Simulation summary

RPBE//rev-vdW-DF2 run on formation of H* and N* from NH* on the Si-terminated PtSi(011) slab (bulk lattice parameters b < a < c) (remark: not checked against measurements; the surface itself rearranges) finished: Δ_rE for separately adsorbed species = 0.60 eV
rev-vdW-DF2 run on reaction Al(N(CH3)2)3* + Ti(N(CH3)2)2Cl2* → Al(N(CH3)2)3Cl* + Ti(N(CH3)2)2Cl* on Al-terminated Al3Ti(110) (remark: this method puts whole depositions too far uphill) finished: Δ_rE for separately adsorbed species = 0.30 eV
ωB97M-V//r2SCAN+rVV10 run on hydroxylated monoclinic ZrO2 (-111) surface with a bridging OH density of 4.5 nm⁻², reaction O-[C6H11]* + Ru(EtCp)2 → O-Ru(EtCp)* + [C6H11]EtCp (Ru(EtCp)2 = bis(ethylcyclopentadienyl)ruthenium) at a full inhibitor layer of 3-hexyne (bound by hexyne + H* → C6H11*; 3.0 per nm²), less one molecule per cell,, 1.33 nm² surface unit cell (remark: not checked against measurements; other bonds change too; the reference layer relaxed to a lower form; the separated products may be too high) finished: reaction energy from the separated reactants to the separated products = 1.49 eV
rev-vdW-DF2 run on reaction Ru(EtCp)2* → Ru(EtCp)* + (EtCp)* on Ru(10-15) (remark: this method puts whole depositions too far uphill) finished: Δ_rE for separately adsorbed species = -2.40 eV
r2SCAN+rVV10 run on OH-terminated anatase TiO2(001) with 4.7 terminal OH groups per nm², reaction O-H* + TiCl4 → O-TiCl3* + HCl (first ligand exchange), surface cell area 1.28 nm² (remark: not checked against measurements; other bonds change too) finished: reaction energy from separated reactants to separated products = -0.14 eV, energy change from separated reactants to products still adsorbed on the surface = -0.62 eV, energy of desorption of the gaseous product = 0.48 eV
RPBE//r2SCAN+rVV10 run on 2×1-reconstructed clean Si(001), reaction C2H2(g) → C2H2* (addition to dangling bonds; one C atom bonds to each site) at neighbouring atoms of two dimers in one row (bare Ge and bare Ge), surface cell area 2.36 nm² (remark: not checked against measurements; a state with two lone dangling bonds may have a lower, spin-polarized form) finished: ΔE_rxn from the separated reactants to the product = -1.09 eV
r2SCAN+rVV10//rev-vdW-DF2 run on conversion of adsorbed MoF6 and adsorbed hydrogen into adsorbed MoF5 and adsorbed HF on Mo(111) (remark: this method puts whole depositions too far uphill) finished: Δ_rE for separately adsorbed species = -0.84 eV
ωB97M-V//r2SCAN+rVV10 run on amorphous HfO2 with 6.7 OH per nm², reaction O-[C4H12NSi]* + HfCp(OMe)3 → O-Hf(C5H5)(OMe)2* + [C4H12NSi]OMe (HfCp(OMe)3 = (cyclopentadienyl)trimethoxohafnium) at a full inhibitor layer of bis(dimethylamino)dimethylsilane (bound by SiMe2(NMe2)2 + H* → SiC4H12N* + C2H7N; 1.7 per nm²), 1.19 nm² cell (remark: not checked against measurements; one patch of a glass that a learned potential made) finished: ΔE_rxn (separated reactants → adsorbed products) = -0.26 eV, reaction energy from the separated reactants to the separated products = 0.05 eV
rev-vdW-DF2//r2SCAN+rVV10 run on clean W(110) surface, reaction SiPh(OMe)3 → C9H13O3Si* + H* (by C-H scission; SiPh(OMe)3 = trimethoxy(phenyl)silane), 1.13 nm² surface unit cell (remark: not checked against measurements) finished: ΔE_rxn (separated reactants → adsorbed products) = -4.15 eV
r2SCAN on r2SCAN+rVV10 geometries run on amorphous C96H54 (a-C:H, [H] = 36 at.%), reaction C=C + HF → C(F)-CH of one molecule with one C=C bond, at one 1.37 Å bond picked for a low product, with the attacked C bonded to 1 H and 2 C, and the double bond's other C to 3 C at angles of 108° and 127° to the bond (remark: the same calculation in r2SCAN+rVV10 missed its lab check on reaction energies; the glass is a bond-switching model) finished: product-state energy with the free molecule plus empty glass as the zero of energy (negative = more stable) = -1.18 eV
r2SCAN+rVV10 run on amorphous SiO2 with a methylated surface, used as a model of SiOCH, having 2.8 Si-CH3 and 1.4 OH per square nanometer, reaction Ru(tmm)(CO)3 → Ru(tmm)(CO)2* + CO (Ru(tmm)(CO)3 = tricarbonyl(trimethylenemethane)ruthenium) at a full inhibitor layer of 1,3-dimethylimidazol-2-ylidene (bound by IMe + H* → C5H9N2*; 0.7 per nm²), 1.45 nm² surface unit cell (remark: not checked against measurements; one patch of a glass that a learned potential made; the slab may have a lower form) finished: ΔE_rxn (separated reactants → adsorbed products) = 0.77 eV, reaction energy from the separated reactants to the separated products = 0.97 eV
ωB97M-V//r2SCAN+rVV10 run on Cl-terminated Si(100)-(2×1), one Cl per dimer atom, etch step (*Si)SiCl3 → *SiCl + SiCl2(g) (SiCl2 leaving; once the site has reacted with 2 HCl), surface unit cell of 1.18 nm² (remark: r2SCAN+rVV10 missed its lab check on desorption; includes the strain of a crowded layer) finished: ΔE_r for forming the separated products = 1.27 eV, ΔE_des of the gaseous product = 0.43 eV
rev-vdW-DF2 run on reaction AlH(N(CH3)3)* → Al(N(CH3)3)* + H* on Al-terminated RuAl(100) (remark: this method puts whole depositions too far uphill) finished: Δ_rE for separately adsorbed species = 0.48 eV
r2SCAN+rVV10//rev-vdW-DF2 run on the reaction SiH2N(C(CH3)(NCH3))(CH3)* → Me-amd* + SiH2* on Ni-terminated δ-Ni2Si(100) (axes b < a < c), Me-amd: N,N'-dimethylacetamidinate (remark: not checked against measurements) finished: Δ_rE for separately adsorbed species = 0.34 eV
r2SCAN+rVV10 run on amorphous Al2O3 with 7.2 OH/nm², reaction O-H* + Ru(dmbd)(CO)3 → O-Ru(CO)3(dmbd·H)* (Ru(dmbd)(CO)3 = tricarbonyl(2,3-dimethylbutadiene)ruthenium), 1.11 nm² surface unit cell (remark: not checked against measurements; one patch of a glass that a learned potential made; the slab has a lower form) finished: ΔE_rxn (separated reactants → adsorbed products) = -0.33 eV
optB88-vdW//rev-vdW-DF2 run on reaction Ir(acac)(CO)2* → Ir(CH3C(O)CC(CH3)O)(CO)2* + H* on Ir(211), acac: acetylacetonate (remark: this method puts whole depositions too far uphill) finished: Δ_rE for separately adsorbed species = -0.38 eV
optB88-vdW//rev-vdW-DF2 run on Al–Cl bond scission on Al-terminated θ-CuAl2(001) (Al(CH3CH(CH2)CH3)2Cl* → Al(CH3CH(CH2)CH3)2* + Cl*) (remark: this method puts whole depositions too far uphill) finished: Δ_rE for separately adsorbed species = 0.23 eV
RPBE//rev-vdW-DF2 run on the reaction SiC* → C* + Si* on Si-terminated MnP-type RhSi(011) (axes b < a < c) (remark: not checked against measurements; the surface itself rearranges) finished: Δ_rE for separately adsorbed species = -0.31 eV
r2SCAN+rVV10//rev-vdW-DF2 run on CF2O* dissociation to CF2* + O* at the (111) surface of rhodium (remark: not checked against measurements; the slab's lower magnetic state isn't used) finished: Δ_rE for separately adsorbed species = -0.09 eV
rev-vdW-DF2 run on bond scission in SiClN(CH3)2* to give N(CH3)2* and SiCl* on ZrSi2(021) with Si termination (axis convention c < a < b) (remark: not checked against measurements) finished: Δ_rE for separately adsorbed species = -0.81 eV
optB88-vdW//rev-vdW-DF2 run on the reaction TaF5* + AlH2* → TaF4* + AlH2F* on Al-terminated Al3Ta(110) (remark: this method puts whole depositions too far uphill) finished: Δ_rE for separately adsorbed species = -0.77 eV
RPBE//rev-vdW-DF2 run on reaction MoN* → Mo* + N* on Mo/N-terminated β-Mo2N(001) (remark: this method puts whole depositions too far uphill) finished: Δ_rE for separately adsorbed species = 0.34 eV
HSE06-D3(BJ)//r2SCAN+rVV10 run on a-MoO3 with 4.1 OH/nm² (Mo native oxide model), reaction O-H* + HfCl4 → O-HfCl3* + HCl at a full inhibitor layer of aniline (bound by aniline + OH* → C6H6N* + H2O; 2.7 per nm²), 1.46 nm² surface unit cell (remark: not checked against measurements; a structure isn't fully relaxed; one patch of a glass that a learned potential made) finished: reaction energy from the separated reactants to the separated products = -0.80 eV
optB88-vdW//rev-vdW-DF2 run on reaction CCCC* → 2 C2* on Si-terminated C54-TiSi2(111) (remark: not checked against measurements; the surface itself rearranges) finished: Δ_rE for separately adsorbed species = 0.31 eV
optB88-vdW//rev-vdW-DF2 run on step from cyclo[C(O)CH2CHCHCHCHCH2CH]* and O* (initial state) to cyclo[C(O)CH2CHCHCHCHCHCH]* and OH* (final state) on the Cu(111) facet (remark: not checked against measurements) finished: Δ_rE for separately adsorbed species = -0.47 eV
r2SCAN+rVV10//rev-vdW-DF2 run on the reaction CHNH2* → CNH2* + H* on Si-terminated tetragonal MoSi2(112) (remark: not checked against measurements; the surface itself rearranges) finished: Δ_rE for separately adsorbed species = -0.22 eV
r2SCAN+rVV10//rev-vdW-DF2 run on the reaction AlH2Cl* → AlH2* + Cl* on Al/Sc-terminated Al3Sc(111) (remark: this method puts whole depositions too far uphill) finished: Δ_rE for separately adsorbed species = -0.28 eV
optB88-vdW//rev-vdW-DF2 run on reaction HBr* → Br* + H* on N-terminated ε-TaN(10-11) (remark: not checked against measurements) finished: Δ_rE for separately adsorbed species = -2.76 eV
r2SCAN+rVV10//rev-vdW-DF2 run on rearrangement of surface-bound C6 from its cyclic to its open-chain isomer on the Si-terminated (111) facet of CoSi2, chain-C6: a chain of bare carbon atoms, ring-C6: a ring of bare carbon atoms (remark: not checked against measurements; the surface itself rearranges) finished: Δ_rE for separately adsorbed species = -1.57 eV
r2SCAN+rVV10//rev-vdW-DF2 run on the reaction CH2OH* → CH2* + OH* on Si-terminated tetragonal WSi2(112) (remark: not checked against measurements; the surface itself rearranges) finished: Δ_rE for separately adsorbed species = -1.64 eV
optB88-vdW//rev-vdW-DF2 run on RhCl(CO)(a) → RhCl(a) + CO(a), RhAl(110), Al/Rh termination (remark: this method puts whole depositions too far uphill) finished: Δ_rE for separately adsorbed species = 0.56 eV
RPBE//rev-vdW-DF2 run on surface reaction Si2H6(ads) + Cl(ads) → SiH3SiH2(ads) + HCl(ads) on Co/Si-terminated CoSi(100) (remark: not checked against measurements) finished: Δ_rE for separately adsorbed species = 0.48 eV